r2SCAN+rVV10 run on Sc1 Te4 Y3 (Cmmm) finished: mean Y Bader volume = 17.1 Å^3, mean Sc Bader volume = 13.2 Å^3, mean Te Bader volume = 39.9 Å^3
DFT-r2SCAN run on Al2 La5 Sb1 (I4/mcm) finished: mean La Bader volume = 28.9 Å^3, mean Al Bader volume = 33.2 Å^3, mean Sb Bader volume = 41.8 Å^3
r2SCAN+U run on Mo1 O8 Sc1 Sr4 (P2/m) finished: mean Sr Bader volume = 17.0 Å^3, mean Sc Bader volume = 7.9 Å^3, mean Mo Bader volume = 8.9 Å^3, mean O Bader volume = 14.7 Å^3
r2SCAN+rVV10 run on Bi4 Cu2 La1 Y1 (P4mm) finished: mean La Bader volume = 23.3 Å^3, mean Y Bader volume = 17.1 Å^3, mean Cu Bader volume = 16.1 Å^3, mean Bi Bader volume = 32.5 Å^3
DFT-r2SCAN run on Ge1 Sb1 Zr1 (P4/nmm) finished: mean Zr Bader volume = 14.9 Å^3, mean Ge Bader volume = 20.8 Å^3, mean Sb Bader volume = 27.9 Å^3
DFT-r2SCAN run on Ge3 Rh3 Sc2 Zr1 (Amm2) finished: mean Sc Bader volume = 10.7 Å^3, mean Zr Bader volume = 13.9 Å^3, mean Rh Bader volume = 19.5 Å^3, mean Ge Bader volume = 18.2 Å^3
r2SCAN+U+rVV10 run on Fe3Br8 (C2/m) finished: mean Fe Bader volume = 12.1 Å^3, mean Br Bader volume = 36.2 Å^3
DFT-r2SCAN run on Cl6 Li2 Pt1 (Pnnm) finished: mean Li Bader volume = 3.7 Å^3, mean Pt Bader volume = 14.3 Å^3, mean Cl Bader volume = 28.7 Å^3
DFT-r2SCAN run on Ir5 Pd1 V2 (Amm2) finished: mean V Bader volume = 8.6 Å^3, mean Ir Bader volume = 15.9 Å^3, mean Pd Bader volume = 14.0 Å^3
r2SCAN+U run on BaSrCaFeO6 (F-43m) finished: mean Ba Bader volume = 21.8 Å^3, mean Sr Bader volume = 17.4 Å^3, mean Ca Bader volume = 10.4 Å^3, mean Fe Bader volume = 6.0 Å^3, mean O Bader volume = 13.3 Å^3
DFT-r2SCAN run on Ba1 O7 Si2 Zr1 (P2₁/c) finished: mean Ba Bader volume = 24.5 Å^3, mean Zr Bader volume = 10.1 Å^3, mean Si Bader volume = 2.8 Å^3, mean O Bader volume = 16.4 Å^3
r2SCAN+U run on Au1 Cu1 Mg1 O4 (Imma) finished: mean Cu Bader volume = 10.3 Å^3, mean Mg Bader volume = 5.5 Å^3, mean Au Bader volume = 17.2 Å^3, mean O Bader volume = 15.0 Å^3